Simulation summary

Task: estimate the r2SCAN meta-GGA result for N substituting for B in Pd2B (Pnnm) (1 in 8).
Answer: substitution energy 2.27 eV

Q: What does DFT-LDA give for P substituting for S (site 2 of 4) in Hf2S2SeTe (P1) (1 in 8) (remark: doubtful: it includes the strain energy of another functional's geometry)?
A: The substitution energy is 2.26 eV.

Q: What does MACE-MPA-0 (machine-learned potential) give for Sr-site Na in SrAuSbSe₃ (P2₁/m) (substitution level 1/4)?
A: The substitution energy is 2.12 eV.

Q: What does r2SCAN+rVV10 give for Ge-site Sb in Fe₂AlGe (iron aluminum germanide) (Fm3̄m) (substitution level 1/8)?
A: The substitution energy is 0.88 eV.

Q: What does PET-OMAD-S+D3(BJ) (machine-learned potential) give for Si-site As (site 4 of 5) in Si₄C (C2) (substitution level 1/32)?
A: The substitution energy is 1.38 eV.

Task: estimate the rVV10 result for Sn-site In (site 5 of 5) in Sn₅S₉Se (P3m1) (substitution level 1/15).
Answer: substitution energy 0.57 eV

Task: estimate the N12 result for Al-site In in Ta₃Al₂C (tantalum aluminum carbide) (P4₁32) (substitution level 1/8).
Answer: substitution energy 1.23 eV

Q: What does PET-OMat-S (machine-learned potential) give for Ga-site Sn (site 1 of 2) in Sc₃GaO₆ (scandium gallium oxide) (R3̄) (substitution level 1/4)?
A: The substitution energy is 1.78 eV.

Task: estimate the DFT (PBEsol) result for Au-site In in BaAuZn₂Ge (barium gold zinc germanide) (I4mm) (substitution level 1/5).
Answer: substitution energy 0.56 eV

Task: estimate the PET-MAD-S 1.6 (machine-learned potential) result for Si-site Bi in Nb₃Si₂ (niobium silicide) (P4/mbm) (substitution level 1/12).
Answer: substitution energy 3.56 eV

Q: What does SevenNet-0 (machine-learned potential) give for Mo-site W in Ti-Mo-Pd compound Ti₂MoPd (P4/mmm) (substitution level 1/8)?
A: The substitution energy is 0.28 eV.

Task: estimate the HSE06 hybrid DFT result for Y-site W (17-fold site) in YSi₃ (yttrium silicide) (I4/mmm) (substitution level 1/8).
Answer: substitution energy 4.20 eV

Task: estimate the r2SCAN meta-GGA result for Sn-site In (site 3 of 3) in Pb₅Sn₃S₄Se₄ (Pmm2) (substitution level 1/6).
Answer: substitution energy 0.00 eV

Task: estimate the PET-OMat-S (machine-learned potential) result for Ge-site Fe in chalcopyrite zinc germanium arsenide (I4̄2d) (substitution level 1/8).
Answer: substitution energy 1.31 eV

Task: estimate the DFT (PBEsol) result for Nb substituting for Ti (site 2 of 2) in Zr2Ti3VC6 (P4/mmm) (1 in 12).
Answer: substitution energy 0.10 eV

Q: What does PET-MAD-S 1.6 (machine-learned potential) give for P-site N in Sc₂PAs (R3̄m) (substitution level 1/13)?
A: The substitution energy is 0.61 eV.